In experiments on Bi2MgO6 (trirutile, P42/mnm), the band gap is 1.61 eV. With LDA, we obtain for monoclinic Bi₂MgO₆ [C2/m] a calculated band gap Eg of 0.00 eV.